First-principles data

compound  space group  system  theory  remark  result  measured
trigonal YScAlN₃  P3m1  -  r2SCAN meta-GGA  -  harmonic average of the effective mass of holes over crystal directions 0.441 m_0  -
zinc-blende AlP  F-43m  at 2 GPa  WC  -  harmonic average of the effective mass of holes over crystal directions 0.351 m_0  -
orthorhombic ordered Sr₁.₅Ca₀.₅ZnN₂  Amm2  -  optB88-vdW  doubtful  harmonic average of the effective mass of holes over crystal directions 0.796 m_0  -
half-Heusler TiNiSn  F4̄3m  at 5 GPa  r2SCAN meta-GGA  -  harmonic average of the effective mass of holes over crystal directions 0.852 m_0  -
HfNiGe  F-43m  -  MS2  -  harmonic average of the effective mass of holes over crystal directions 0.531 m_0  -
TiNiGe half-Heusler  -  -  SCAN  -  harmonic average of the effective mass of holes over crystal directions 0.793 m_0  -
2H-SnS₂  -  -2% biaxial strain in the (0001) plane  DFT-LDA  -  harmonic average of the effective mass of holes over crystal directions 0.527 m_0  -
cubic ordered Na₀.₂₅Li₀.₇₅Br  Pm3̄m  -  DFT (PBE)  doubtful  harmonic average of the effective mass of holes over crystal directions 0.941 m_0  -
wurtzite BP  P63mc  -  WC  -  harmonic average of the effective mass of holes over crystal directions 0.365 m_0  -
half-Heusler TiPdSn  F4̄3m  -  DFT-LDA  -  harmonic average of the effective mass of holes over crystal directions 0.911 m_0  -
zinc-blende InP  F-43m  -2.25% uniaxial strain along [001]  GLLB-SC  -  harmonic average of the effective mass of holes over crystal directions 0.176 m_0  unstrained InP (F-43m): hole mass = 0.64 m_e (density-of-states)
cubic BAs  -  +3% biaxial strain in the (001) plane  DFT (PBEsol)  -  harmonic average of the effective mass of holes over crystal directions 0.210 m_0; strain energy 22.17 meV per atom; ⟨σ∥⟩ (tension positive) 8.335 GPa  -